Calculated properties

We ran r²SCAN on an In atom (bonded to 6 O and 1 H; to 6 O without the defect; 2.43 Å from the defect) at an O vacancy holding two H (charge 0; as two H on metals; the missing O was bonded to 2 In and 1 Ga; nearest metals Ga at 2.0 Å, In at 2.0 Å, In at 2.2 Å, Ga at 3.2 Å and Ga at 3.4 Å) in In-Ga-Zn oxide (amorphous, 3:2:1 metal atomic ratio) (remark: not checked against measurements; a learned potential made the glass; with the core hole its sign may differ) and found that its In 1s binding energy shift in the initial-state approximation, relative to the In mean in the pristine film is -0.15 eV and its In 1s binding energy shift without final-state effects, relative to the same atom in the absence of the defect is -0.03 eV.
When an In atom (bonded to 5 O; 2.79 Å from the defect) at two interstitial H from a split H2 (charge 0; as one H on metal and a hydroxyl; the metals nearest to either H are In at 1.7 Å, Zn at 2.4 Å, Zn at 2.4 Å, In at 2.8 Å and Zn at 3.4 Å) in amorphous InGaZnO4 of low density (4.75 g/cm³) is calculated with r²SCAN (remark: not checked against measurements; a learned potential made the glass; the structure isn't a minimum in HSE06; with the core hole its sign may differ), the In 1s binding energy shift in the initial-state approximation, relative to the In mean in the pristine film is 0.26 eV and the In 1s binding energy shift without final-state effects, relative to the same atom in the absence of the defect is 0.52 eV.
We ran r²SCAN on an In atom (bonded to 6 O; 3.93 Å from the defect) at an O vacancy holding two H (charge 0; as two H on metals; the missing O was bonded to 2 In, 1 Ga and 1 Zn; nearest metals Zn at 2.1 Å, In at 2.2 Å, Ga at 2.3 Å, In at 2.4 Å and In at 3.3 Å) in In-Ga-Zn oxide (amorphous, 1:2:1 metal atomic ratio) (remark: not checked against measurements; a learned potential made the glass; with the core hole its sign may differ) and found that its In 1s binding energy shift in the initial-state approximation, relative to the In mean in the pristine film is -0.18 eV and its In 1s binding energy shift without final-state effects, relative to the same atom in the absence of the defect is 0.16 eV.
We ran r²SCAN on an In atom (with a share of the trapped electrons; neighbours O at 2.16, 2.26, 2.27, 2.29 and 2.29 Å; nearest metal Zn at 3.13 Å; 1.96 Å from the defect) at an O vacancy (charge 0; the missing O was bonded to 3 In; nearest metals In at 2.0 Å, In at 2.3 Å, In at 2.6 Å, Zn at 3.2 Å and Zn at 3.3 Å) in amorphous ternary oxide containing indium and zinc in a mole ratio of 1 to 1 (remark: not checked against measurements; a learned potential made the glass; it may ionize in a larger cell; with the core hole its sign may differ) and found that its In 1s binding energy shift in the initial-state approximation, relative to the In mean in the pristine film is 0.35 eV and its In 1s binding energy shift without final-state effects, relative to the same atom in the absence of the defect is 0.53 eV.